DFT results

crystal & symmetry & case & lab value & theory & result \\
\hline
Al3RhN & Pm-3m, no. 221 & at the lattice parameters of Fe3RhN & - & DFT (LDA) & mean distance to the nearest neighbour 2.004 Å; mean distance from the Al site to its 2 nearest neighbours 1.851 Å \\
CoFe & Pm-3m, no. 221 & - & ordered moment 2.9 μB (for Fe, ordered alloy, neutron diffraction and magnetometer) & DFT-PBE & density of states within about 0.2 eV of the Fermi level 0.657 states/eV per atom; spin polarisation near the Fermi level -55.30 %; largest spin moment on one atom 2.822 μB \\